Calculated properties

H3O⁺-mediated hydrolysis of the Ge-H bond of the Ge(SiH3)3-H cluster (model for SiGe) in water, 3 extra explicit H2O, [etchant] = 1 M, direct route, no adduct by LC-ωPBE-D3(BJ)/SMD//B3LYP-D4 (remark: this method missed its lab check; ωB97M-V's barriers for Ge and SiGe are far above those from measured etch rates) => Gibbs energy of activation at 25 °C taken as the largest increase from the reactants or any preceding minimum 156.5 kJ/mol, log10 of the pseudo-first-order Eyring rate constant per bond in s⁻¹ at 25 °C and 1 mol/L etchant -14.6
wet-etch step in which aqueous HF2⁻ breaks the Ge-O bond of the SiGe oxide model Ge(OH)3-OSiH3, etchant at 1 mol/L, no additional explicit waters, associative path by DLPNO-CCSD(T)/CBS//B3LYP-D4 plus ωB97M-V/SMD solvation (remark: this method missed its lab check; with so few waters the barrier may be far off) => Gibbs energy of activation at 25 °C taken as the largest increase from the reactants or any preceding minimum 31.6 kJ/mol, log10 of the pseudo-first-order Eyring rate constant per bond in s⁻¹ at 25 °C and 1 mol/L etchant 7.3
aqueous reaction Si(NH2)2(OH)-NHSiH3 + OH⁻ (Si–N scission, SiN_x cluster model), 2 extra explicit H2O, [etchant] = 1 M, associative pathway by DLPNO-CCSD(T)/CBS//B3LYP-D4 plus ωB97M-V/SMD solvation (remark: this method missed its lab check; ωB97M-V's Si-N barriers are far below those from measured etch rates) => Gibbs energy of activation at 25 °C taken as the largest increase from the reactants or any preceding minimum 66.4 kJ/mol, log10 of the pseudo-first-order Eyring rate constant per bond in s⁻¹ at 25 °C and 1 mol/L etchant 1.2
In-O bond cleavage of the In(OH)2(H2O)-OZn(OH)(H2O)2 cluster for an oxide of In, Ga, Zn or Sn such as IGZO or ITO, by HCl in aqueous solution, with 3 extra waters treated explicitly, 1 mol L⁻¹ preassembled etchant, metal first coordinates the incoming group by PBE0-D3(BJ)/SMD//B3LYP-D4 (remark: this method missed its lab check; the metal has fewer neighbors than in many solids, so may react far more easily than its film; the metal may hold too few waters; ωB97M-V's barriers on metals are below measured ones; forms with a further bridge, which can be much lower, were left out) => Gibbs energy of activation at 25 °C taken as the largest increase from the reactants or any preceding minimum 35.6 kJ/mol, base-10 logarithm of the per-bond Eyring rate in s⁻¹ at 25 °C and a pre-associated etchant concentration of 1 mol L⁻¹ 6.6
the aqueous cleavage of the Si-Ge bond of SiF3-Ge(GeH3)3 (a cluster model of SiGe) by water, 3 further explicit waters, in pure water, associative path by r2SCAN-D4/SMD//B3LYP-D4 (remark: this method missed its lab check; ωB97M-V's barriers for Ge and SiGe are far above those from measured etch rates) => Gibbs energy of activation at 25 °C taken as the largest increase from the reactants or any preceding minimum 64.7 kJ/mol, log₁₀(k_TST/s⁻¹) per bond (pure H₂O, 25 °C) 1.5
Zr–O bond cleavage in Zr(OH)3-OZr(OH)3 (a cluster model of ZrO2) by HF2⁻ in aqueous solution, microsolvated by 2 extra waters, 1 mol/L etchant, metal binds the entering ligand first by ωB97M-V/SMD//B3LYP-D4 (remark: this method missed its lab check; the metal has fewer neighbors than in many solids, so may react far more easily than its film; the metal may hold too few waters; ωB97M-V's barriers on metals are below measured ones; forms with a further bridge, which can be much lower, were left out) => Gibbs energy of activation at 25 °C taken as the largest increase from the reactants or any preceding minimum 61.2 kJ/mol, log10 of the pseudo-first-order Eyring rate constant per bond in s⁻¹ at 25 °C and 1 mol/L etchant 2.1
the aqueous cleavage of the Ti-O bond of Ti(OH)3-OTi(OH)3 (a cluster model of TiO2) by H3PO4, 1 further explicit water, etchant at 1 mol/L, a path on which the metal first binds the new group by r2SCAN-D4/SMD//B3LYP-D4 (remark: this method missed its lab check; rough, as its top isn't a saddle; B3LYP-D4 and ωB97M-V disagree, so the saddle may be misplaced; the metal has fewer neighbors than in many solids, so may react far more easily than its film; the metal may hold too few waters; ωB97M-V's barriers on metals are below measured ones; forms with a further bridge, which can be much lower, were left out) => Gibbs energy of activation at 25 °C taken as the largest increase from the reactants or any preceding minimum 47.0 kJ/mol, log10 of the pseudo-first-order Eyring rate constant per bond in s⁻¹ at 25 °C and 1 mol/L etchant 4.6
the aqueous cleavage of the Si-N bond of Si(NHSiH3)(NH2)2-NHSiH3 (a cluster model of silicon nitride) by HF2⁻ with NH4⁺, 3 further explicit waters, etchant at 1 mol/L, its parts already together, associative path by LC-ωPBE-D3(BJ)/SMD//B3LYP-D4 (remark: this method missed its lab check; probably overstates the barrier, as another protonated group would leave first; ωB97M-V's Si-N barriers are far below those from measured etch rates) => Gibbs energy of activation at 25 °C taken as the largest increase from the reactants or any preceding minimum 50.8 kJ/mol, base-10 logarithm of the per-bond Eyring rate in s⁻¹ at 25 °C and a pre-associated etchant concentration of 1 mol L⁻¹ 3.9
water attack facilitated by NH3(aq) on the SiN_x model cluster Si(NH2)(OH)2-NH2 with rupture of the Si–N bond, 3 extra explicit H2O, [etchant] = 1 M, associative pathway by LC-ωPBE-D3(BJ)/SMD//B3LYP-D4 (remark: this method missed its lab check; ωB97M-V's Si-N barriers are far below those from measured etch rates) => Gibbs energy of activation at 25 °C taken as the largest increase from the reactants or any preceding minimum 50.9 kJ/mol, log10 of the pseudo-first-order Eyring rate constant per bond in s⁻¹ at 25 °C and 1 mol/L etchant 3.9
Ta–O bond cleavage in TaO(OH)2-OTaO(OH)2 (a cluster model of Ta2O5) by HF2⁻ in aqueous solution, microsolvated by 6 extra waters, 1 mol/L etchant, metal binds the entering ligand first by ωB97M-V/SMD//B3LYP-D4 (remark: this method missed its lab check; rough, as its top isn't a saddle; the metal has fewer neighbors than in many solids, so may react far more easily than its film; the metal may hold too few waters; ωB97M-V's barriers on metals are below measured ones; forms with a further bridge, which can be much lower, were left out) => Gibbs energy of activation at 25 °C taken as the largest increase from the reactants or any preceding minimum 67.8 kJ/mol, log10 of the pseudo-first-order Eyring rate constant per bond in s⁻¹ at 25 °C and 1 mol/L etchant 0.9
the aqueous cleavage of the Si-N bond of Si(NH2)2(OH)-NHSiH3 (a cluster model of silicon nitride) by water, 2 further explicit waters, in pure water, associative path by LC-ωPBE-D3(BJ)/SMD//B3LYP-D4 (remark: this method missed its lab check; ωB97M-V's Si-N barriers are far below those from measured etch rates) => Gibbs energy of activation at 25 °C taken as the largest increase from the reactants or any preceding minimum 58.2 kJ/mol, log₁₀(k_TST/s⁻¹) per bond (pure H₂O, 25 °C) 2.6
the aqueous oxidation of the Ge-Si bond of GeH(OH)2-SiH3 (a cluster model of SiGe) by H2O2 with HCl, 3 further explicit waters, etchant at 1 mol/L, its parts already together, multistep oxidation by ωB97M-V/C-PCM//B3LYP-D4 (remark: this method missed its lab check; ωB97M-V's barriers for Ge and SiGe are far above those from measured etch rates) => Gibbs energy of activation at 25 °C taken as the largest increase from the reactants or any preceding minimum 56.0 kJ/mol, base-10 logarithm of the per-bond Eyring rate in s⁻¹ at 25 °C and a pre-associated etchant concentration of 1 mol L⁻¹ 3.0
aqueous cleavage of the Si-O bond of Si(CH3)2-O in the ring Si(CH3)2O(SiH2O)3 (a cluster model of a low-k organosilicate) by acid hydrolysis with H3O⁺, 3 extra explicit H2O, [etchant] = 1 M, associative pathway by PBE0-D3(BJ)/SMD//B3LYP-D4 (remark: this method missed its lab check; probably too high, as the hydronium must stay beside the bond) => Gibbs energy of activation at 25 °C taken as the largest increase from the reactants or any preceding minimum 103.7 kJ/mol, log10 of the pseudo-first-order Eyring rate constant per bond in s⁻¹ at 25 °C and 1 mol/L etchant -5.4
oxidative attack of H2O2 on the Si–Si bond of the SiGe model cluster SiF3-Si(SiH3)(GeH3)2 in aqueous solution, 3 additional explicit water molecules, 1 M etchant, stepwise oxidation by ωB97M-V/C-PCM//B3LYP-D4 (remark: this method missed its lab check) => Gibbs energy of activation at 25 °C taken as the largest increase from the reactants or any preceding minimum 76.3 kJ/mol, log10 of the pseudo-first-order Eyring rate constant per bond in s⁻¹ at 25 °C and 1 mol/L etchant -0.6
rupture of the silicon–oxygen bond of the low-k organosilicate model compound Si(CH3)(OH)2-OSi(OH)3 by the H2F3⁻ anion in an aqueous medium, 3 extra explicit H2O, [etchant] = 1 M, associative pathway by PBE0-D3(BJ)/SMD//B3LYP-D4 (remark: this method missed its lab check) => Gibbs energy of activation at 25 °C taken as the largest increase from the reactants or any preceding minimum 66.5 kJ/mol, log10 of the pseudo-first-order Eyring rate constant per bond in s⁻¹ at 25 °C and 1 mol/L etchant 1.1
Mo-O bond-breaking step in wet etching of MoO3 (modeled by the MoO2(OH)-OMoO2OH cluster) by liquid water, neat H₂O, hydrolytic route, 6 added explicit H₂O by r2SCAN-D4/SMD//B3LYP-D4 (remark: this method missed its lab check; the metal has fewer neighbors than in many solids, so may react far more easily than its film; the metal may hold too few waters; ωB97M-V's barriers on metals are below measured ones; forms with a further bridge, which can be much lower, were left out) => Gibbs energy of activation at 25 °C taken as the largest increase from the reactants or any preceding minimum 51.4 kJ/mol, log₁₀(k_TST/s⁻¹) per bond (pure H₂O, 25 °C) 3.8